Simulation summary

Calculations on an O atom (bonded to 2 In and 1 Zn at 1.91 to 2.17 Å) in amorphous InGaZnO4 cooled from the melt at 270 K/ps (defect-free, quenched sample 8) with LAK on r2SCAN geometries (remark: such values missed their lab check; a learned potential made the glass) yield a C_Q (e²qQ/h) of ¹⁷O of -3.48 MHz.